Calculated properties

At the r2SCAN (VASP) level, tellurium at a substitutional germanium site at the extrinsic stacking fault on the (111) plane in Ge (space group #227) (q = 0) shows a relaxation volume (far from the fault) of 20.6 Å³.
According to r2SCAN, a Ga atom (bonded to 4 O; 3.76 Å from the defect) at interstitial H (charge -1; as H on metal; nearest metals In at 1.8 Å, In at 1.9 Å, Zn at 2.8 Å, Zn at 3.0 Å and Zn at 3.3 Å) in a-InGaZnO4 (low density, 5.24 g/cc) (remark: such values missed their lab check; a learned potential made the glass; usually not the lowest form at this charge; includes a lasting rearrangement of the glass) has a quadrupole coupling C_Q of ⁷¹Ga of 17.1 MHz and a field-gradient asymmetry η of 0.56.
According to r2SCAN, RuAl (CsCl prototype), Σ5 (310)[001] symmetric tilt GB, Ti on Al site (substituted for the most compressed Al atom, one solute atom per 0.84 nm² of grain boundary) (remark: not checked against measurements) has a segregation energy from a substitutional site in bulk RuAl (negative if bound) of 0.63 eV.
At the scalar-relativistic Hartree-Fock level, an isolated pair of neutral Ne and Fe atoms (lowest electronic state found, head-on collision, by centre-of-mass energy) (remark: not checked against measurements) shows a distance of closest approach (at 1 eV) of 2.075 Å, a distance of closest approach (at 3 eV) of 1.661 Å, a distance of closest approach (at 10 eV) of 1.352 Å, a distance of closest approach (at 30 eV) of 1.112 Å, a distance of closest approach (at 100 eV) of 0.829 Å and a distance of closest approach (at 300 eV) of 0.591 Å.
According to r2SCAN on HSE06 geometries, the (C_Si–Sn_Si) defect complex in alpha-quartz O2Si (space group #154) (charge +1, spin 1/2, about C1 symmetry, nucleus: Si with 4 O at 1.61 to 1.62 Å, 4.16 Å from the atom with the most spin) (remark: the isotropic part lacks core polarization) has an isotropic ²⁹Si hyperfine coupling a of -0.99 MHz and an axial ²⁹Si hyperfine coupling b (A∥ = a + 2b) of -0.39 MHz.
At the r2SCAN with HSE06 band edges level, Cu on Be's site in wurtzite BeO (space group P63mc) (in the growth that favours it most, with chemical potentials relative to the elements of -0.47 eV for Cu and -4.85 eV for Be) (remark: not checked against measurements) shows a formation energy with Fermi level at valence band top (charge +2) of -0.07 eV, a formation energy with Fermi level at valence band top (charge +1) of 0.24 eV, a formation energy with Fermi level at valence band top (charge 0) of 1.97 eV, a formation energy with Fermi level at valence band top (charge -1) of 6.13 eV, a formation energy with Fermi level at valence band top (charge -2) of 16.12 eV and a formation energy with Fermi level in mid gap of 1.35 eV.
At the optB88-vdW//rev-vdW-DF2 level, the reaction Al(CH3CH(CH2)CH3)(N(CH3)2)* → Al(CH3CH(CH2)CH3)* + N(CH3)2* on Al-terminated Al3Ta(110) (remark: the same calculation in rev-vdW-DF2 missed its lab check) shows an activation barrier from the adsorbed reactant of 1.00 eV.
According to optB88-vdW//rev-vdW-DF2, the elementary step SiHF* + * → SiH* + F* on Ru(0001) (remark: not checked against measurements; a bond is so stretched that an adsorbate may be little more than its pieces) has a reaction energy (each species adsorbed separately) of 1.09 eV.
At the B3LYP-D4/C-PCM with no outer waters level, the uncharged aqueous species [GeCl2(OH)2(H2O)] (trigonal bipyramidal, spin multiplicity 1) shows a O-H bond length of the most positive H of 0.974 Å, a zero-point energy of 145.5 kJ/mol and a coordination number of Ge of 5.
According to rev-vdW-DF2, the band of the rock of CH3 bonded to C (mixed with the C-C stretch of CH3 bonded to C; the 3rd highest in wavenumber of 4 such; 5 modes per cell) at the reacting site after the step Hf(NEtMe)4 → Hf(NEtMe)3* + NEtMe* on bare β-Si3N4(0001) (1.5 nm² cell) (remark: not checked against measurements; the product may have lower forms) has an infrared intensity (per cell, field normal to the surface) of 18 km/mol.
At the B3LYP-D4/C-PCM level, the cleavage of the Si–Cl bond by water, assisted by H3PO4, in the Si(SiH3)3–Cl cluster model of halogen-etched silicon in aqueous solution (associative attack at 1 molar etchant, with 3 more water molecules included explicitly) (remark: this method missed its lab check) shows a Gibbs energy rise at 25 °C (between the two points that set ωB97M-V's barrier) of 47.3 kJ/mol.
At the HSE06 on r2SCAN geometries level, an O atom (bonded to 3 In; 3.20 Å from the defect) at interstitial H (charge -1; as a hydroxyl; nearest metals Zn at 2.5 Å, Zn at 2.6 Å, In at 2.6 Å, In at 2.6 Å and In at 2.8 Å) in amorphous In-Zn oxide (In:Zn = 2:1) (remark: such values missed their lab check; a learned potential made the glass; it may ionize in a larger cell; metals trap two of the electrons, and in HSE06 such forms are almost never as stable as charge +1; includes a lasting rearrangement of the glass) shows a quadrupole coupling C_Q of ¹⁷O of 4.80 MHz.
At the transition-state theory on ωB97M-V//r2SCAN+rVV10 level, the reaction O-H* + Ru(EtCp)2 → O-Ru(EtCp)* + EtCpH (Ru(EtCp)2 = bis(ethylcyclopentadienyl)ruthenium) at a full inhibitor layer of ethanol (bound by EtOH + OH* → C2H5O* + H2O; 4.7 per nm²), less one molecule per cell, on amorphous Ta2O5 with 4.7 OH per nm² (1.27 nm² cell, gas at 10 Pa) (remark: not checked against measurements; from a constrained structure, not a true saddle; one patch of a glass that a learned potential made; the slab has a lower form; with estimated vibrations) shows a log10 of the net rate per site in s⁻¹, ignoring competing reactions (150 °C) of -14.3, a log10 of the net rate per site in s⁻¹, ignoring competing reactions (250 °C) of -12.0 and a log10 of the net rate per site in s⁻¹, ignoring competing reactions (350 °C) of -10.4.
According to rev-vdW-DF2, the reaction 3 RhCp(CO)2(g) + 4/3 Si3H8(g) → Rh3Si4(s) + 3 CpH(g) + 6 CO(g) + 23/6 H2(g) (remark: this method missed its lab check, putting depositions too far uphill) has an electronic reaction energy of -1.82 eV, a reaction free energy with each gas at 1 bar (200 °C) of -7.01 eV, a reaction free energy with each gas at 1 bar (300 °C) of -8.01 eV and a reaction free energy with each gas at 1 bar (400 °C) of -9.01 eV.
At the LAK on r2SCAN geometries level, an O atom (bonded to 3 Ga at 1.85 to 1.93 Å) in amorphous Ga-Zn oxide (Ga:Zn = 2:1) (defect-free, quenched sample 2) (remark: such values missed their lab check; a learned potential made the glass) shows a quadrupole coupling C_Q of ¹⁷O of 5.96 MHz.
According to r2SCAN, an O atom (bonded to 3 Ga at 1.80 to 2.01 Å) in amorphous form of Ga2O3 (pristine structure from quench run 3) (remark: such values missed their lab check; a learned potential made the glass) has a quadrupole coupling C_Q of ¹⁷O of 5.82 MHz and a field-gradient asymmetry η of 0.66.
At the HSE06 on r2SCAN+rVV10 geometries level, an unsupported (100) nanosheet comprising 6 cationic layers of antipolar Pbca-Hf0.5Zr0.5O2 (indices based on a 10.0 × 5.2 × 5.1 Å unit cell, alternating Hf/Zr layers, 1 substitution(s) of 2 F for one O per 27 Å² on each side) (remark: this method missed its lab check; the k-mesh can miss a band edge) shows an ionisation energy (from the bulk band edge, mean of both faces) of 9.86 eV.
At the B2GP-PLYP-D3(BJ)//ωB97X-D3(BJ) level, gaseous MoCl2I (name: dichloroiodomolybdenum) (remark: not checked against measurements; probably a little low, as the bonds to iodine come out too short) shows a vertical electron affinity of 1.91 eV and an anion vertical detachment energy of 3.03 eV.
According to rev-vdW-DF2//r2SCAN+rVV10, the ligand transfer O* + CF4 → O-CF3* + F*, which hands F to a top Al atom (originally bonded to 3 O) on clean α-Al2O3(0001) surface (lateral cell area of 1.37 nm²) (remark: not checked against measurements) has an adsorption energy before reaction (negative if bound) of -0.31 eV and a reaction energy (from the separated reactants to the product, at the best site found) of -1.38 eV.
According to harmonic transition-state theory on optB88-vdW//rev-vdW-DF2, the reaction CFO* → CF* + O* on Rh(211) (remark: the same calculation in rev-vdW-DF2 missed its lab check on barriers) has a log10 of the forward rate constant in s⁻¹ (200 °C) of -1.0, a log10 of the forward rate constant in s⁻¹ (300 °C) of 1.3, a log10 of the forward rate constant in s⁻¹ (400 °C) of 2.9 and a log10 of the backward rate constant in s⁻¹ (300 °C, per site at unit coverages) of 1.1.
According to r2SCAN+rVV10, a slab model of the orthorhombic Pca21 HfO2 (011) surface (free-standing, 8 cation layers) (bulk polarization along c, 1×2 supercell, OH⁻ on the positive termination and H⁺ on the negative one, each at a coverage of 3 per 74 Å² cell) (remark: not checked against measurements; it may have no barrier to the lower form; only metastable) has a polar displacement in the film's middle as a share of the bulk's (along the bulk's direction) of 126 %, a polar displacement of the cations relative to the anions in the film's middle (in-plane magnitude) of 0.221 Å and a polar displacement of the cations relative to the anions in the film's middle (toward the positive face) of 0.292 Å.
At the LAK on r2SCAN geometries level, an O atom (neighbours Zn at 1.86 Å (which has 3 O), In at 2.19 Å (5 O), In at 2.28 Å (5 O), In at 2.47 Å (6 O); 3.86 Å from the defect) at an O vacancy (charge 0; the missing O was bonded to 3 In and 1 Ga; nearest metals In at 1.5 Å, In at 1.9 Å, Ga at 2.4 Å, In at 2.8 Å and Zn at 3.2 Å) in In-Ga-Zn oxide (amorphous, 2:1:1 metal atomic ratio) (remark: such values missed their lab check; a learned potential made the glass; includes a lasting rearrangement of the glass) shows a quadrupole coupling C_Q of ¹⁷O of -1.83 MHz and a field-gradient asymmetry η of 0.76.
According to r2SCAN+rVV10, the reaction H* + H* → H2(g) (recombinative desorption) at the two atoms of one dimer (Ge-H and Ge-H) on otherwise bare Ge0.875Sn0.125(001)-2×1 surface, biaxially strained by −1.9% to match the in-plane lattice of Ge (2.56 nm² slab cell) (remark: this method missed its lab check on barriers; a higher saddle may lie on the way; one random arrangement of the alloy; other bonds change too; the surface rearranged as it relaxed) has an activation barrier of 1.95 eV and a reverse barrier (from the adsorbed products) of 0.80 eV.
According to rev-vdW-DF2//r2SCAN+rVV10, the etch step (*Si)3SiF + FNO(g) → (*Si)2SiF2 + *Si(NO) (FNO breaking the Si-Si back bond) on F-terminated Si(111) with one F per top-layer Si atom (lateral cell area of 1.15 nm²) (remark: not checked against measurements) has an adsorption energy before reaction (negative if bound) of -0.25 eV.
According to LDA on r2SCAN+rVV10 geometries, a shorted capacitor of tetragonal (P4mm) BaTiO3 (001) between Co-ended CoAl(001) electrodes (16 cation planes thick, ending in TiO2 below and BaO above, CsCl-type CoAl strained to fit the film, abrupt single-domain model, polarized toward the top interface) (remark: not checked against measurements; carriers spilled into the film in r2SCAN+rVV10, so barriers and fields reflect a pinned band edge, not the interface) has an out-of-plane electric field in the film (negative if it opposes the polarization) of -2.0 MV/cm.
According to r2SCAN+rVV10, a 4-atom Pt cluster on bare WC(0001), ending in W (unreacted with the surface) (remark: this method missed its lab check; a larger cell may hold a lower, longer shape) has an energy of the heaped or upright form less the flat-lying form of 1.80 eV.
At the DD-PBE0 level, V_O defect in amorphous In-Ga-Zn oxide, In/Ga/Zn = 2/3/1 (174-atom supercell, sample 3, EF at the CBM, referenced to ½O2) (remark: a learned potential made the glass; not checked against measurements) shows a lowest formation energy plus long-range migration barrier (charge +2) of 4.62 eV.
At the transition-state theory on optB88-vdW//r2SCAN+rVV10 level, the reaction MoCp2H2 → MoH2(C5H5)* + C5H5* (MoCp2H2 = bis(cyclopentadienyl)dihydridomolybdenum) at a full inhibitor layer of bis(dimethylamino)dimethylsilane (bound by SiMe2(NMe2)2 → SiC4H12N* + C2H6N*; 1.1 per nm²), less one molecule per cell, on pristine (100) surface of TiN (surface cell area 1.78 nm², p = 10 Pa) (remark: not checked against measurements; a spectator ligand has slipped on or left its metal; an unconfirmed saddle; its electronic state is in doubt; with estimated vibrations) shows a Arrhenius activation energy of the reaction from the adsorbed state (250 °C) of 1.54 eV, a log10 of the rate constant of the reaction from the adsorbed state in s⁻¹ (250 °C) of -1.7, a log10 of the reverse rate constant in s⁻¹ (250 °C) of -4.4 and a log10 of the reaction probability per collision (250 °C) of -0.5.
According to HSE06 at r2SCAN's lattice, the (C_i–O_i) defect complex in 4H-CSi (space group #186) (4H polytype, charge +1, Cs symmetry, local vibrational mode: the highest of 4, mainly a stretch of C-C) has a harmonic wavenumber of 1452 cm-1.
At the rev-vdW-DF2 level, Si2 adsorbed on the Si-terminated (112) surface of tetragonal WSi2 (remark: the surface itself rearranges) shows a net Bader charge on the adsorbate of 0.20 e, a work function change on adsorption (one adsorbate per 1.24 nm²) of 0.15 eV and a highest harmonic wavenumber of the adsorbate of 360 cm-1.
At the RPBE//rev-vdW-DF2 level, MoO2Br2 adsorbed on Mo(111) (remark: the same calculation in rev-vdW-DF2 missed its lab check) shows an adsorption energy (negative if bound) of -4.53 eV and a formation energy (against Mo(s), HBr(g), H2O(g) and H2(g)) of -5.40 eV.
According to a collision-limit estimate on ωB97M-V//PBE0-D3(BJ) with Lindemann falloff, the gas-phase reaction Si2Cl6 → SiCl2SiCl3 + Cl (remark: not checked against measurements) has a log10 of an upper bound on the rate constant in s⁻¹ (300 °C, in 100 Pa of N2) of -23.2.